First-principles data

Compound  Case  Functional  Remark  Result
stepped Si(001)-2x1:H surface, SB steps, rebonded edge structure  reaction SiHSiH3(g) + H* → SiH2(SiH3)* (insertion in a surface bond) at a surface Si atom that is rebonded to a step, 4.73 nm² simulation cell  r2SCAN+rVV10  -  new Si-Si bond length in the product 2.34 Å; bond distance of the new Si-H bond in the product state 1.49 Å
4H-SiC(0001), with one H on each top Si atom  reaction Si-H* + Si2Cl6 → Si-Si(SiCl3)Cl2* + HCl (ligand exchange on a hydrogen-ended surface; SiCl3 = trichlorosilyl), computational cell spanning 0.98 nm^2  r2SCAN+rVV10  on the hexagonally stacked one of this polytype's two terraces  length of the new Si-Si bond in the product 2.52 Å